First-principles data

r2SCAN+rVV10 gives an isolated slab with 6 metal-atom layers built from bulk ferroelectric Pca21 Hf0.5Zr0.5O2 in the (001) orientation (alternating hafnium and zirconium planes, polar c axis, 2 HF taken up for every 26 Å² of each face, faces designated by the polarization as cut) (remark: not checked against measurements; the film left that phase as it relaxed, and what it became depends on the search; sensitive to the arrangement of H; the k-mesh can miss a band edge) an ionization potential of the positively poled surface of 6.57 eV, an ionization energy (IE) at the face with negative polarization charge of 6.57 eV, an electron affinity of the positive polar surface of 2.06 eV, an electron affinity χ of the negatively poled surface of 2.06 eV and a calculated Eg (counting any surface states) of 4.51 eV.
r2SCAN on r2SCAN+rVV10 geometries gives intact adsorbed AlEt3 on amorphous SiO2 with 4.1 Si-CH3 per nm² (coverage 0.69 per nm²) (remark: one small patch, and a learned potential made the glass; at best metastable, as a reacted form is lower) a vacuum level with the adsorbate relative to that of the adsorbate-free surface of 0.63 eV.
rev-vdW-DF2 gives Rh5B4 (P63/mmc) (remark: not checked against measurements; has imaginary modes) a free energy of formation at 200 °C from harmonic phonons of -0.389 eV per atom, a free energy of formation at 300 °C from harmonic phonons of -0.394 eV per atom and a free energy of formation at 400 °C from harmonic phonons of -0.399 eV per atom.
harmonic transition-state theory on r2SCAN+rVV10//rev-vdW-DF2 gives the reaction WBr5* + H* → WBr4* + HBr* on Si-terminated tetragonal WSi2(112) (remark: the same calculation in rev-vdW-DF2 missed its lab check on barriers) a common logarithm of the rate constant of the forward reaction in s⁻¹ per site, at 200 °C and unit coverages of -9.5, a common logarithm of the rate constant of the forward reaction in s⁻¹ per site, at 300 °C and unit coverages of -5.5 and a common logarithm of the rate constant of the forward reaction in s⁻¹ per site, at 400 °C and unit coverages of -2.6.
scalar-relativistic r2SCAN gives the germanium–platinum neutral-atom pair in isolation (best candidate found for the electronic ground state) an E(next) − E(lowest) for the electron configurations found at R = 0.4 Å of 0.88 eV, an E(next) − E(lowest) for the electron configurations found at R = 0.8 Å of 0.97 eV, an E(next) − E(lowest) for the electron configurations found at R = 0.9 Å of 0.93 eV, an E(next) − E(lowest) for the electron configurations found at R = 1 Å of 0.91 eV, an E(next) − E(lowest) for the electron configurations found at R = 1.1 Å of 0.76 eV and an E(next) − E(lowest) for the electron configurations found at R = 1.2 Å of 0.28 eV.
ωB97X-D3(BJ) gives gaseous BF2Br⁺ (doublet, cation of: bromodifluoroborane) a Hirshfeld charge on B of 0.47 e, a per-atom F Hirshfeld charge of -0.05 e, a Hirshfeld charge on Br of 0.62 e, a Hirshfeld spin population ρ_spin(B) of 0.02, a Hirshfeld ρs per F atom of 0.01 and a Hirshfeld spin population ρ_spin(Br) of 0.96.
r²SCAN gives a Ga atom (bonded to 5 O; 3.82 Å from the defect) at an O vacancy holding two H (charge +2; as one H on metal and a hydroxyl; the missing O was bonded to 1 In, 1 Ga and 2 Zn; nearest metals Ga at 1.9 Å, Zn at 2.1 Å, Zn at 2.5 Å, In at 2.6 Å and Ga at 3.5 Å) in a-InGaZnO4 (cooling rate 3 K/ps) (remark: such values missed their lab check; a learned potential made the glass; includes a lasting rearrangement of the glass; the sign means little, as η is near 1) a nuclear quadrupole coupling constant C_Q of ⁷¹Ga of -12.4 MHz and a η (EFG) of 0.90.
r2SCAN-D4//PBE0-D3(BJ) predicts that the gas-phase reaction RuO2 → RuO + O (remark: not checked against measurements; the program warned about an electronic state; spin-orbit coupling is treated only roughly) has a molar enthalpy of reaction at 298 K of 517.9 kJ mol⁻¹.